* orthorhombic NbPt₅Al₄ (Pmmm, #47): DFT-r2SCAN Fermi-level DOS projected onto Nb 4d orbitals (per eV per Nb atom) 1.17, Fermi-level DOS projected onto Pt 5d orbitals (per eV per Pt atom) 0.28, Fermi-level DOS projected onto Al 3p orbitals (per eV per Al atom) 0.21
* cubic ScRuPdAl (F4̄3m, #216): DFT-r2SCAN Fermi-level DOS projected onto Sc 3d orbitals (per eV per Sc atom) 0.18, Fermi-level DOS projected onto Ru 4d orbitals (per eV per Ru atom) 0.20, Fermi-level DOS projected onto Pd 4d orbitals (per eV per Pd atom) 0.11, Fermi-level DOS projected onto Al 3p orbitals (per eV per Al atom) 0.14
* cubic Sc₆Ga₂C (Fm3̄m, #225): DFT-r2SCAN Fermi-level DOS projected onto Sc 3d orbitals (per eV per Sc atom) 0.88, Fermi-level DOS projected onto Ga 4s orbitals (per eV per Ga atom) 0.004, Fermi-level DOS projected onto Ga 4p orbitals (per eV per Ga atom) 0.17, Fermi-level DOS projected onto C 2p orbitals (per eV per C atom) 0.050
* tetragonal VFeZn₂ (I4/mmm, #139): DFT-r2SCAN Fermi-level DOS projected onto V 3d orbitals (per eV per V atom) 0.99, Fermi-level DOS projected onto Fe 3d orbitals (per eV per Fe atom) 0.47, Fermi-level DOS projected onto Zn 3d orbitals (per eV per Zn atom) 0.013
* orthorhombic La₃Ir₃Si₂ (Pnma, #62): DFT-r2SCAN Fermi-level DOS projected onto La 5d orbitals (per eV per La atom) 0.77, Fermi-level DOS projected onto La 4f orbitals (per eV per La atom) 0.080, Fermi-level DOS projected onto Ir 5d orbitals (per eV per Ir atom) 0.36, Fermi-level DOS projected onto Si 3p orbitals (per eV per Si atom) 0.35
* orthorhombic Pd₃Cu₂Ga (Cmmm, #65): DFT-r2SCAN Fermi-level DOS projected onto Pd 4d orbitals (per eV per Pd atom) 0.18, Fermi-level DOS projected onto Cu 3d orbitals (per eV per Cu atom) 0.13, Fermi-level DOS projected onto Ga 4s orbitals (per eV per Ga atom) 0.049, Fermi-level DOS projected onto Ga 4p orbitals (per eV per Ga atom) 0.35
* VFeRuGe (F-43m): DFT-r2SCAN Fermi-level DOS projected onto V 3d orbitals (per eV per V atom) 0.52, Fermi-level DOS projected onto Fe 3d orbitals (per eV per Fe atom) 0.45, Fermi-level DOS projected onto Ru 4d orbitals (per eV per Ru atom) 0.33, Fermi-level DOS projected onto Ge 4s orbitals (per eV per Ge atom) 0.007, Fermi-level DOS projected onto Ge 4p orbitals (per eV per Ge atom) 0.11
* tetragonal NiFeN (P4/mmm, #123): DFT-r2SCAN Fermi-level DOS projected onto Ni 3d orbitals (per eV per Ni atom) 0.59, Fermi-level DOS projected onto Fe 3d orbitals (per eV per Fe atom) 0.82, Fermi-level DOS projected onto N 2p orbitals (per eV per N atom) 0.21
* orthorhombic Ti₁₂NiGa₃ (Pmmm, #47): DFT-r2SCAN Fermi-level DOS projected onto Ti 3d orbitals (per eV per Ti atom) 0.81, Fermi-level DOS projected onto Ni 3d orbitals (per eV per Ni atom) 0.26, Fermi-level DOS projected onto Ga 4s orbitals (per eV per Ga atom) 0.018, Fermi-level DOS projected onto Ga 4p orbitals (per eV per Ga atom) 0.15
* orthorhombic Ta₃Mo₃B₄ (Amm2, #38): DFT-r2SCAN Fermi-level DOS projected onto Ta 5d orbitals (per eV per Ta atom) 0.41, Fermi-level DOS projected onto Mo 4d orbitals (per eV per Mo atom) 0.55, Fermi-level DOS projected onto B 2p orbitals (per eV per B atom) 0.099
* hexagonal hafnium triiodide (P6₃/mcm, #193): r²SCAN+rVV10 Fermi-level DOS projected onto Hf 5d orbitals (per eV per Hf atom) 0.96, Fermi-level DOS projected onto I 5p orbitals (per eV per I atom) 0.094
* Zr2Mn2Sn (Cmmm): DFT-r2SCAN Fermi-level DOS projected onto Zr 4d orbitals (per eV per Zr atom) 0.94, Fermi-level DOS projected onto Mn 3d orbitals (per eV per Mn atom) 0.52, Fermi-level DOS projected onto Sn 5s orbitals (per eV per Sn atom) 0.050, Fermi-level DOS projected onto Sn 5p orbitals (per eV per Sn atom) 0.23
* monoclinic YbFeGe (C2/m, #12): DFT-r2SCAN Fermi-level DOS projected onto Yb 5d orbitals (per eV per Yb atom) 0.59, Fermi-level DOS projected onto Yb 4f orbitals (per eV per Yb atom) 1.20, Fermi-level DOS projected onto Fe 3d orbitals (per eV per Fe atom) 0.90, Fermi-level DOS projected onto Ge 4s orbitals (per eV per Ge atom) 0.020, Fermi-level DOS projected onto Ge 4p orbitals (per eV per Ge atom) 0.35
* Ti9ZnIn2 (P4/mmm): DFT-r2SCAN Fermi-level DOS projected onto Ti 3d orbitals (per eV per Ti atom) 0.70, Fermi-level DOS projected onto Zn 3d orbitals (per eV per Zn atom) 0.019, Fermi-level DOS projected onto In 5s orbitals (per eV per In atom) 0.013, Fermi-level DOS projected onto In 5p orbitals (per eV per In atom) 0.17
* AgAu7 (Fm-3m): DFT-r2SCAN Fermi-level DOS projected onto Ag 4d orbitals (per eV per Ag atom) 0.034, Fermi-level DOS projected onto Au 5d orbitals (per eV per Au atom) 0.083
* monoclinic PtCu₂Ga₂ (C2/m, #12): DFT-r2SCAN Fermi-level DOS projected onto Pt 5d orbitals (per eV per Pt atom) 0.19, Fermi-level DOS projected onto Cu 3d orbitals (per eV per Cu atom) 0.093, Fermi-level DOS projected onto Ga 4s orbitals (per eV per Ga atom) 0.054, Fermi-level DOS projected onto Ga 4p orbitals (per eV per Ga atom) 0.32